Calculated properties

Formula & System & Functional & Remark & Zinc-67 quadrupolar coupling C_Q [MHz] & Electric-field-gradient (EFG) asymmetry η \\
\hline
a-InGaZnO$_4$ (cooling rate 3 K/ps) & Zn atom (bonded to 4 O; to 5 O without the defect; 3.64 Å from the defect) at interstitial H (charge -1; as a hydroxyl; nearest metals Ga at 2.6 Å, Ga at 2.6 Å, Zn at 3.1 Å, Zn at 3.1 Å and Zn at 3.2 Å) & r²SCAN & such values missed their lab check; a learned potential made the glass; metals trap two of the electrons, and in HSE06 such forms are almost never as stable as charge +1; includes a lasting rearrangement of the glass & 33.0 & 0.51 \\